According to PET-MAD-S 1.6 (machine-learned potential), half-Heusler TiPtGe (F-43m) (+1% biaxial strain in the (111) plane) (remark: without LO-TO splitting) has a highest optical phonon frequency at Γ of 249 1/cm.

At the DFT-PBEsol level, La2 S1 Se2 (P-6m2, no. 187) shows an electron effective mass m* of 0.88 m_0.

At the PBEsol+SOC level, As2 Mg4 S1 (P-6m2, no. 187) shows an electron effective mass m* of 0.13 m_0.

At the DFT-PBEsol level, Ir1 Ni5 Pt2 Si8 (Pm, no. 6) shows a volume of 13 Å³/atom.

At the DFT-PBE level, Cl8 N1 W2 (P-1, no. 2) (+1% biaxial strain in the (001) plane) (remark: doubtful) shows a DOS near E_F (about ±0.4 eV) of 0.413 states/eV per atom.

According to DFT-PBE, HfTaTe4 (P2/m) (remark: doubtful: it includes the strain energy of another functional's geometry) has an enthalpy of formation of -0.6 eV/atom.

At the DFT-PBEsol level, Cd7HgS8 (Cm) shows a crystal density of 5.184 g/cm3, a nearest-neighbor distance averaged over all atoms of 2.526 Å, an a-axis lattice constant of 13.46 Å, a b-axis lattice constant of 8.267 Å, a c lattice constant of 7.160 Å and a lattice angle β of the conventional cell of 90.00 deg.

According to DFT-r2SCAN, Hf1 Se4 Zr1 (P21/m, no. 11) (-1% uniaxial strain along [100]) has a d_max from Se to its first coordination shell of 3.017 Å and a mean lateral strain ε_lat of 0.297 %.

At the DFT-r2SCAN level, CuMgSe2 (R3m) shows a crystal density of 4.403 g/cm3, a nearest-neighbor distance averaged over all atoms of 2.438 Å, an a-axis lattice constant of 4.011 Å, a c lattice constant of 19.96 Å and an avg. NN distance at the Mg site (4 neighbors) of 2.528 Å.

At the DFT-r2SCAN level, Fe6 Se5 Te1 (R3, no. 146) (at 8 GPa) shows a maximum local spin moment of 3.086 Bohr magnetons.

According to DFT-PBE, Al1 Cu2 Ga1 Te4 (I-4, no. 82) has an a-axis lattice constant of 6.098 Å, a c lattice constant of 12.14 Å, a crystal density of 5.400 g/cm3, a nearest-neighbor distance averaged over all atoms of 2.618 Å, a shortest Cu nearest-neighbour distance of 2.598 Å and a d_max from Cu to its first coordination shell of 2.599 Å.

At the DFT-PBEsol level, Nb1 O6 Pb2 Ti1 (P4/mmm, no. 123) (-1.5% uniaxial strain along [110]) shows an a-axis lattice constant of 3.973 Å, a c lattice constant of 7.979 Å, a crystal density of 8.589 g/cm3, a nearest-neighbor distance averaged over all atoms of 2.128 Å, a shortest Pb nearest-neighbour distance of 2.712 Å and a d_max from Pb to its first coordination shell of 2.922 Å.

According to DFT-PBEsol, Ge2 Ni2 Pd1 Pt1 Si2 (Pm, no. 6) has a computed bandgap energy of 0.0 eV.

According to DFT-PBEsol, Ga1 In1 Sb2 (P3m1, no. 156) (remark: without LO-TO splitting) has a highest optical phonon frequency at Γ of 205 1/cm.

At the DFT-PBEsol level, InGaAlP3 (P3m1) (+1% biaxial strain in the (10-10) plane) shows a c lattice constant of 19.61 Å, a crystal density of 3.797 g/cm3, a nearest-neighbor distance averaged over all atoms of 2.396 Å, a shortest In nearest-neighbour distance of 2.489 Å, a d_max from In to its first coordination shell of 2.561 Å and a relative change in the (10-10) interplanar spacing of -0.683 %.

At the PET-OMat-S (machine-learned potential) level, Al3PAs2 (I-4m2) shows a bulk elastic modulus of 72 GPa.